Computed values

[vdW-DF-C09] (100)-oriented tetragonal aluminum scandium nitride AlSc4N5 surface in #87, 13.9 Å thick film: calculated energy gap = 0.42 eV
[PET-OMat-S (machine-learned potential)] TiHfCN in P4/mmm: average volume per atom = 11.2 Å³ per atom